Simulation summary

r2SCAN meta-GGA predicts that monoclinic Na2Ba3(CN2)4 (P2_1/c) has a formation enthalpy of -0.86 eV atom⁻¹.

r2SCAN meta-GGA gives monoclinic SrAu4In5 (C2/m) an Au–In nearest-neighbor distance of 2.71 angstrom and a Sr–Au nearest-neighbor distance of 3.23 angstrom.

r²SCAN+U+rVV10 gives monoclinic Fe2TcCl8 (C2/m) an E_above_hull of 101 meV/atom and a theoretical density of 2.97 g/cm^3.

r2SCAN meta-GGA gives tetragonal FeRu5Ga4 (P4/mmm) a shear modulus of 107 GPa, an E of 277 GPa, a transverse contraction ratio of 0.30, a theoretical density of 10.4 g/cm^3, an incompressibility K of 229 GPa and a universal anisotropy of 0.36.

r2SCAN meta-GGA predicts that orthorhombic Zr3RhPt2In2Al (Amm2) has a shear modulus of 61.5 GPa, an E of 162 GPa, a transverse contraction ratio of 0.32, a theoretical density of 10.1 g/cm^3, an incompressibility K of 146 GPa and a universal anisotropy of 0.80.

r2SCAN meta-GGA predicts that MnNi2Pt (P4/mmm) has a logarithmic derivative of the magnetic moment with respect to volume of 0.54 and an incompressibility K of 195 GPa.

r2SCAN meta-GGA predicts that tetragonal Sc2Cu3Au (P4mm) has an interband imaginary permittivity ε″ at 3 eV of 10 and an interband imaginary permittivity ε″ at 5 eV of 9.8.

r²SCAN+rVV10 shifted to the HSE06 gap gives triclinic C4H8Li2O8 (P-1) a n(0) of 1.56, a high-frequency relative permittivity of 2.42, a refractive index n (λ = 589 nm) of 1.57, a Δn(λ → ∞) of 0.057, a 589 nm birefringence of 0.060 and a constringence of 64.

r2SCAN meta-GGA gives tetragonal Pd2Zn5 (P4/mbm) an interband imaginary permittivity ε″ at 0.5 eV of 43, an interband imaginary permittivity ε″ at 0.75 eV of 22, an interband imaginary permittivity ε″ at 1 eV of 19, an interband imaginary permittivity ε″ at 1.25 eV of 12, an interband imaginary permittivity ε″ at 1.5 eV of 9.2 and an interband imaginary permittivity ε″ at 2 eV of 10.

r2SCAN meta-GGA predicts that cubic Ni3AgO (Pm-3m) has a real relative permittivity (n² − k²) at 633 nm of 2.7 and an optical dielectric constant (imaginary part, 633 nm) of 13.

r2SCAN meta-GGA predicts that ZrCu2Zn (F-43m) has a 4d-projected local density of states at the Fermi level per eV per zirconium atom of 0.84, a 3d-projected local density of states at the Fermi level per eV per copper atom of 0.11 and a 3d-projected local density of states at the Fermi level per eV per zinc atom of 0.015.

r2SCAN meta-GGA gives hexagonal PuAu2Zn3 (P6/mmm) a formation enthalpy of -0.41 eV atom⁻¹.

r2SCAN meta-GGA gives trigonal ordered Hf0.5Zr1.5CTe (P3m1) a ħω_p of 3.32 eV, a Fermi velocity vF (rms) of 6.27 ×10⁵ m/s, a ρ0 × λ of 28.8 ×10⁻¹⁶ Ω m², a min. plasma freq. of 2.91 eV, a maximum plasma energy ħω_p of 3.51 eV and a resistivity × MFP along the best axis of 25.3 ×10⁻¹⁶ Ω m².

r2SCAN meta-GGA gives Hg2(HF2)F4 (C2/m) an interband imaginary permittivity ε″ at 0.5 eV of 0.00, an interband imaginary permittivity ε″ at 0.75 eV of 0.01, an interband imaginary permittivity ε″ at 1 eV of 0.83, an interband imaginary permittivity ε″ at 1.25 eV of 1.2, an interband imaginary permittivity ε″ at 1.5 eV of 0.66 and an interband imaginary permittivity ε″ at 2 eV of 0.28.

r²SCAN shifted to the HSE06 gap gives monoclinic Cs4B2O5 (Cm) a RI at 589 nm (vibration direction 13° from a) of 1.66, a refractive index n for 589 nm light polarised at 27° to the c axis of 1.67 and an index of refraction along b at a wavelength of 589 nm of 1.69.

r²SCAN+rVV10 shifted to the HSE06 gap predicts that monoclinic SbSeI (P2_1/m) has a n(0) of 3.18, a high-frequency relative permittivity of 10.1, a refractive index n (λ = 589 nm) of 4.05, a Δn(λ → ∞) of 0.438, a 589 nm birefringence of 1.091 and a threshold energy for direct absorption of 1 per micrometer of 1.81 eV.